Calculated properties

* Ruddlesden-Popper-type Sr5Ti4O13 with tin substituting for 1 of the titanium atoms in 2 formula units, zero-stress equilibrium, C2 structure, high-symmetry RP parent axes a ≤ b: DFT (LDA) (remark: not checked against measurements; functionals disagree on whether it's polar; its symmetry isn't settled; includes local shifts around the defects) mean polar displacement of Ti along a 0.000 Å, mean polar displacement of Ti along b 0.000 Å, mean polar displacement of Ti along c 0.000 Å, ionic polarization from formal charges 0.5 μC/cm²
* amorphous gallium zinc oxide with an atomic Ga:Zn ratio of 2:1, Ga atom (bonded to 4 O; 3.33 Å from the defect) at interstitial H (charge -1; as a hydroxyl; nearest metals Ga at 2.5 Å, Zn at 2.5 Å, Ga at 2.5 Å, Ga at 2.7 Å and Ga at 2.8 Å): DFT-r2SCAN (remark: such values missed their lab check; a learned potential made the glass; metals trap two of the electrons) quadrupole coupling C_Q of ⁷¹Ga -7.5 MHz, field-gradient asymmetry η 0.52
* gallium antimonide [No. 216], [11-2] shear on (111) at fixed hydrostatic p = 4 GPa, other σ_ij relaxed, σ and ε taken with respect to the unsheared state at p: DFT-r2SCAN distance between the Ga-Sb neighbours that the load stretches most (at 17.5% shear strain) 2.631 Å, distance between the Ga-Sb neighbours that the load stretches most (at 21% shear strain) 2.636 Å, distance between the Ga-Sb neighbours that the load stretches most (at 24.5% shear strain) 2.640 Å, distance between the Ga-Sb neighbours that the load stretches most (at 26.3% shear strain) 2.643 Å, distance between the Ga-Sb neighbours that the load stretches most (at 28% shear strain) 2.646 Å, distance between the Ga-Sb neighbours that the load stretches most (at 29.8% shear strain) 2.648 Å
* bond cleavage in SiH2Cl2* giving SiHCl2* + H* on Si-terminated C54-TiSi2(111) after preadsorption of 15.4 F atoms nm⁻², slab cell with a surface area of 1.36 nm²: harmonic transition-state theory on RPBE//rev-vdW-DF2 (remark: the layer has a lower arrangement that the search missed; the surface itself rearranges; counts from the reactant's rearranged layer; may include a further rebuilding of the surface; may be too fast, as any rise to the separated fragments isn't counted) log10 of the reaction probability per collision from the gas (300 °C, if the layer doesn't block it) -24.5
* O interstitial at SiO2/polar Al0.25Ga0.75N interfaces, 0.3 Å into the amorphous SiO2 from interface 2, the N face, (000-1), of Al0.25Ga0.75N against SiO2, bonded to 1 Ga + 1 O + 1 Si at charge +2, bonded to 1 Ga + 1 Si at charge -2: DFT-HSE06 (remark: one site in one model; a metastable level; the defect moves or rebonds away from this site; its depth differs with its charge; this method missed its lab check) transition level above valence band of Al0.25Ga0.75N (0/-1) 3.16 eV, transition level below conduction band of Al0.25Ga0.75N (0/-1) 0.56 eV, transition level above valence band of amorphous SiO2 (0/-1) 4.01 eV, transition level below conduction band of amorphous SiO2 (0/-1) 3.46 eV
* α-Ga2O3 (R-3c) doped with Ta on 3.12% of the Ga sites (1.3×10²¹ cm⁻³), periodic array of neutral dopants, undoped r2SCAN lattice, site symmetry 1, no SOC: TASK on r²SCAN geometries (remark: the same calculation in HSE06 missed its lab check; another form is close in energy, and other methods may prefer it; dopant states pin the Fermi level, so the carrier count is an estimate) optical effective mass along c (undoped host with as many electrons in rigid bands) 0.414 m_e, optical effective mass perpendicular to c (undoped host with as many electrons in rigid bands) 0.393 m_e
* GaN with SiO2 films on its polar faces, N atom (bonded to 4 Ga at 1.87 to 1.98 Å; 2.0 Å from the defect's centre; 1.6 Å into the GaN from the interface at the Ga face (0001) of GaN) at a Ga dangling bond (backed by three N) (charge 0; spin moment 1 μB; 0.7 Å into the GaN from the interface at the Ga face (0001) of GaN) in a stack: r²SCAN ΔSCF on HSE06 geometries (remark: atoms' shifts narrowly missed their lab check; one small model of the interface; the mean of any spin-split line) core-level N 1s binding-energy shift (relative to the same atom without the defect) -0.07 eV
* clean (110) face of TiO2 in the rutile structure, F atom (bonded to 2 Ti of the surface) of reacted MoF6 (split into F4MoO (with O from the slab, on O and Ti) and 2 × F (on Ti)), adsorbed at a surface density of 0.87 × 10¹⁴ per cm²: r²SCAN ΔSCF on r²SCAN+rVV10 geometries (remark: its lab check passed, but had no case like this; other products may be lower) core-level F 1s binding energy (from the vacuum level of the adsorbate-free surface, calibrated to one measured line) 690.51 eV
* amorphous indium zinc oxide with an atomic In:Zn ratio of 1:3, In atom (bonded to 5 O; to 6 O without the defect; 2.69 Å from the defect) at an O vacancy holding one H (charge +1; as H on metal; the missing O was bonded to 3 In and 1 Zn; nearest metals In at 2.0 Å, In at 2.3 Å, Zn at 2.6 Å, In at 2.7 Å and In at 3.6 Å): LAK on r²SCAN geometries (remark: such values missed their lab check, which had only other elements; a learned potential made the glass) quadrupole coupling C_Q of ¹¹⁵In 207 MHz
* TiN/o-Hf0.5Zr0.5O2/TiN stack in short circuit ((001)-oriented Pca2_1 film, Ti-terminated (111) electrodes), 8 cation planes thick, ordered alloy, rock-salt TiN strained to fit the film, abrupt single-domain model, polarization counted from cubic fluorite, with 1/6 O removed for each outermost cation at its top interface, at the top electrode: LDA on r²SCAN+rVV10 geometries (remark: the same calculation in r2SCAN+rVV10 missed its lab check; a band edge is near the Fermi level in r2SCAN+rVV10, so carriers may spill into the film; electrons in the film probably pin an interface's barrier; includes any change in the interface's bonding) change in the electron barrier on polarization switching (pointing away from the electrode minus toward it) 0.44 eV
* sapphire (aluminum oxide), O–Ge complex (O(i)–Ge(Al)), minimum-energy configuration at every charge state: DFT-HSE06 (remark: not checked against measurements) relaxation volume (charge -1, Fermi level at the valence band top) 10.3 Å³, relaxation volume (charge -1, Fermi level at the conduction band bottom) 2.1 Å³, slope of the formation energy with tensile biaxial strain in the (001) plane (charge -1, Fermi level at the valence band top) -403 meV/%, slope of the formation energy with tensile strain under uniaxial stress along [100] (charge -1, Fermi level at the valence band top, minimum over orientations) -153 meV/%, slope of the formation energy with tensile strain under uniaxial stress along [100] (charge -1, Fermi level at the valence band top, maximum over orientations) -123 meV/%
* H-containing Si vacancy near the interface of Si3N4 on (001) Si, depth in Si = 1.2 Å, relative to interface 1: DFT-HSE06 (remark: one site in one model; includes a wider rearrangement of the stack; the carrier is trapped on other atoms nearby; not checked against measurements) passivation reaction energy (negative if exothermic) exchanging atoms with H2 molecules (Fermi level at mid-gap of Si) -1.76 eV
* H-decorated S_Si near the interface of a HfO2/SiO2 stack on Si0.75Ge0.25(001) strained to the Si lattice, 2.5 Å into the Si0.75Ge0.25 from interface 1, its upper (001) face against SiO2: DFT-r2SCAN (remark: one site in one model; shallow levels aren't counted) stable charge with the Fermi level at the VBM of Si0.75Ge0.25 1 e, stable charge with the Fermi level at the CBM of Si0.75Ge0.25 0.00 e
* sinoite (disilicon dinitride oxide), Si-site Fe, net magnetization 3 μB (q = +1), 4 μB (q = 0): DD-r²SCAN (remark: the spin is unsure; such barriers missed their lab check, and real ones can be far lower) Marcus capture barrier (hole capture at charge 0) 0.00 eV
* H interstitial near the interfaces of a ZrO2/SiO2/Si(001) gate stack, depth 2.4 Å in the amorphous ZrO2, from interface 2 (the first interface between SiO2 and ZrO2), 1 O neighbours in charge state +1, 2 Zr in charge state -1: TASK (remark: one site in one model; shallow levels aren't counted) stable charge with the Fermi level at the VBM of Si 1 e, stable charge with the Fermi level at the CBM of Si -1 e
* amorphous Ga-Zn oxide (Ga:Zn = 1:1), Zn atom (bonded to 4 O; 3.64 Å from the defect) at an O vacancy holding two H (charge +2; as one H on metal and a hydroxyl; the missing O was bonded to 2 Ga and 1 Zn; nearest metals Ga at 1.7 Å, Ga at 1.9 Å, Zn at 2.3 Å, Zn at 2.7 Å and Ga at 3.4 Å): DFT-r2SCAN (remark: such values missed their lab check; a learned potential made the glass; the sign means little, as η is near 1) quadrupole coupling C_Q of ⁶⁷Zn 23.9 MHz, field-gradient asymmetry η 0.95
* clean InAs (110) facet, reaction H2S(g) → SH* + H* (dissociative adsorption; SH goes to the In atom and H to the As atom) at two bonded surface atoms (bare In and bare As), in-plane supercell area 1.57 nm²: HSE06-D3(BJ)//r²SCAN+rVV10 (remark: not checked against measurements) adsorption energy before reaction (negative if bound) -0.88 eV, reaction energy (from the separated reactants to the product) -0.92 eV
* wet acid-etch step hydrolysing the Ge-O bond of GeF3-OSi(OH)3, a cluster model of Ge silicate, with H3O⁺ in water, plus 3 explicit H2O, etchant conc. 1 M, proceeding associatively: LC-ωPBE-D3(BJ)/SMD//B3LYP-D4 (remark: this method missed its lab check; the change with temperature is unreliable) log10 of the Eyring rate per bond in s⁻¹ (80 °C, 1 mol/L of etchant) 5.4, log10 of the Eyring rate per bond in s⁻¹ (160 °C, 1 mol/L of etchant) 4.8
* cubic yttria, vacancy–N complex (V(O)–N(O)), charge +2, spin 1/2, about C1 symmetry, nucleus: Y with 4 O at 2.16 to 2.24 Å and 1 N at 2.21 Å, 2.21 Å from the atom with the most spin: PBEsol on HSE06 geometries (remark: the isotropic part lacks core polarization) isotropic ⁸⁹Y hyperfine coupling a -23.9 MHz, axial ⁸⁹Y hyperfine coupling b (A∥ = a + 2b) -8.58 MHz
* clean (0001) surface of cobalt, C atom (bonded to 2 H, C and Al; C-C 1.53 Å, C-Al 2.03 Å) of intact adsorbed AlEt3, adsorbed at a surface density of 1.19 × 10¹⁴ per cm²: RPBE ΔSCF on r²SCAN+rVV10 geometries (remark: not checked against measurements; partly dissociated, with a bond stretched by over 18%; at best metastable, as a reacted form is lower) core-level C 1s binding-energy shift (relative to C bonded to 2 H, C and Al in gaseous AlEt3, after adding the adsorbate-free surface's work function) -1.32 eV
* gas-phase adduct of RuCl4 with N2H4 preceding protonolysis to Ru(NH2NH)Cl3 and HCl, spin multiplicity 1: PW6B95-D3(BJ)//ωB97X-D3(BJ) (remark: not checked against measurements; a ground state's spin is unsure) enthalpy at 298 K relative to the separated reactants -120.2 kJ/mol
* an O vacancy with added H near the interface of amorphous SiO2 on amorphous InGaZnO4, 5.6 Å into the amorphous SiO2 from interface 2: DFT-r2SCAN (remark: one site in one model; the passivant doesn't stay bonded at the defect; its depth differs with its charge; not checked against measurements) binding energy (positive if bound) relative to a free H atom (charge +2 before and after) 1.68 eV
* SiH(CH3)3(ads) → Si(CH3)3(ads) + H(ads) on Ru(0001) at a CH3 precoverage of 5.9 nm⁻², slab cell with a surface area of 1.02 nm²: optB88-vdW//rev-vdW-DF2 (remark: the same calculation in rev-vdW-DF2 missed its lab check on clean surfaces' barriers; any barrier to entering the layer is left out) energy of the transition state relative to the gas-phase reactant -0.41 eV
* interstitial H near the interface of HfO2 on GaN(0001), 1.3 Å into the amorphous HfO2 from interface 1, the Ga face, (0001), of GaN against HfO2, bonded to 1 O at charge +1, bonded to 2 Hf at charge -1: DFT-HSE06 (remark: one site in one model; includes a wider rearrangement of the stack; not converged with the cell's size; this method missed its lab check; includes rebonding) mass-weighted displacement ΔQ between the charge states (+1/-1) 40.8 amu^½ Å
* copper dialuminide [No. 140], S at a vacancy of Al near Al on Cu's site: DFT-r2SCAN relaxation volume (192-site supercell) 14.1 Å³, distance from the defect atom to the nearest Al atom 2.34 Å
* low-cristobalite SiO2 (101) facet terminated by single silanols at 4.9/nm², C atom (in C4H11HfO2; bonded to 3 H and C; one of 2 alike) of the adsorbed product of the step O-Hf(OEt)3* → O-HfH(OEt)2* + MeCH=O (earlier: Hf(OEt)4 monomer binds at O-H and loses OEt as EtOH), adsorbed at a surface density of 0.61 × 10¹⁴ per cm²: PBEsol ΔSCF on r²SCAN+rVV10 geometries (remark: its lab check passed, but had no case like this; the product may have lower forms) core-level C 1s binding energy (from the vacuum level of the adsorbate-free surface, calibrated to one measured line) 290.32 eV
* H at an interstitial site in amorphous In-Hf-Zn oxide (In:Hf:Zn = 3:1:2 at. ratio), number of atoms: 145, sample index: 2: r²SCAN + transition-state theory (remark: a learned potential made the glass; the activation energy is too high, to judge by measurements on In-Ga-Zn oxides) activation energy of the defect's diffusivity (charge +1, 100 to 400 °C) 1.06 eV, log10 of the diffusivity's Arrhenius prefactor in cm²/s (charge +1, 100 to 400 °C) -1.3
* B1 magnesia, Mg-site Pt, net magnetization 1 μB (q = -1), 0 μB (q = -2): DFT-r2SCAN (remark: this method missed its lab check) transition level above valence band (-1/-2) 4.69 eV, transition level below conduction band (-1/-2) 1.00 eV
* Cu_6 supported on Si(100)(2×1)-Cl, two Cl per dimer (one on each dimer atom), most stable structure located, not reacted with the substrate: rev-vdW-DF2 (remark: the same calculation in r2SCAN+rVV10 missed its lab check; an atom lies within the surface; includes the cost of raising sunken adatoms to the surface; a larger cell may hold a lower, longer shape; rests on an intact structure that is metastable against reacting with the surface; a cluster changed between flat and heaped in this method; the flat form isn't level) binding energy per atom against isolated adatoms (positive if bound) 0.60 eV, energy to detach one atom as an isolated adatom 0.68 eV
* thermal ALD of Mo on Mo(110) from MoO2(acac)2, then NH3, then H2, doses: 10 Pa for 2 s then 100 Pa for 10 s then 100 Pa for 10 s, with 5 s purges, acac: acetylacetonate: a mean-field microkinetic model on r²SCAN+rVV10//rev-vdW-DF2 (worse than guessing on published processes) (remark: this model missed its lab check; the model has no sink for the precursor's carbon, so any that stays limits growth; saturation is unsure, as dense layers rebuild the surface; no growth of Mo, with solid MoC favoured; that may be false, as this functional puts deposition too far uphill) net Mo growth per cycle (400 °C) 0.0092 atoms/nm²
* elementary step Si3H8* → SiH3SiH2* + SiH3* on CoSi(100) (Co/Si termination) precovered with 3.4 CO per nm², slab cell with a surface area of 1.17 nm²: harmonic transition-state theory on rev-vdW-DF2 (remark: this method missed its lab check on clean surfaces' barriers; the barrier may be too low, as DFT didn't follow the whole path) log10 of the backward rate constant in s⁻¹ (300 °C, per site at unit coverages) -5.6, log10 of the reaction probability per collision from the gas (300 °C, if the layer doesn't block it) 0.0
* monoclinic hafnia [No. 14], Li–Ti complex (Li(i)–Ti(Hf)), charge 0, spin 1/2, about C1 symmetry, nucleus: Ti with 7 O at 2.02 to 2.41 Å and 1 Li at 2.31 Å, part of the defect and with the most spin: r²SCAN on HSE06 geometries (remark: not checked against measurements) quadrupole coupling eQVzz/h of ⁴⁷Ti -50.2 MHz